{"formula": "Fr1 H2 Na1", "sg": "P4/nmm", "case": "(100) slab, t_film = 9.0 Å", "xc": "MS-PBEl", "remark": "doubtful: it includes the strain energy of another functional's geometry", "surface formation energy [J/m2]": 0.17}
{"formula": "La3 N6 V2", "sg": "I4/mmm", "case": "(101) slab, t_film = 11.4 Å", "xc": "r²SCAN", "surface formation energy [J/m2]": 1.29}
{"formula": "Au2 Cu3 In1 Sn6", "sg": "R-3", "case": "(11-20) slab, t_film = 11.2 Å", "xc": "GGA-PBEsol", "surface formation energy [J/m2]": 0.67}
{"formula": "F6 Na2 Th1", "sg": "P-31m", "case": "(11-20) slab, t_film = 11.3 Å", "xc": "GGA-PBEsol", "surface formation energy [J/m2]": 0.46}